Computed values

TaSi in Immm
functional: DFT (r2SCAN)
atomic volume: 16.4 Å³ per atom

tetragonal HgInAlSe4 in I-4
functional: r²SCAN+rVV10
electron effective mass m*: 0.16 m_0